Computed values

DFT (PBEsol) run on Sn2NF4Cl in #47 finished: unit-cell edge length a = 4.011 angstrom, unit cell dimension b = 4.754 angstrom, c-axis length = 8.470 angstrom, crystal density = 3.731 g/cm³, avg. NN distance rNN = 2.112 angstrom
DFT (PBE) run on SnRu2Sr3O9 in #65, -1.5% equibiaxial strain in (001) finished: unit-cell edge length a = 5.605 angstrom, unit cell dimension b = 16.79 angstrom, c-axis length = 4.052 angstrom, crystal density = 6.338 g/cm³, avg. NN distance rNN = 2.138 angstrom, minimum first-shell distance around Sn = 2.021 angstrom
DFT (PBEsol) run on BiNi2Y2Sb in #160 finished: unit-cell edge length a = 4.475 angstrom, c-axis length = 21.94 angstrom, crystal density = 8.196 g/cm³, avg. NN distance rNN = 2.705 angstrom
DFT (PBE) run on VTaS5 in #107 finished: unit-cell edge length a = 6.329 angstrom, c-axis length = 11.19 angstrom, crystal density = 2.907 g/cm³, avg. NN distance rNN = 2.240 angstrom, minimum first-shell distance around Ta = 2.265 angstrom, largest Ta–ligand distance in the first coordination shell = 2.359 angstrom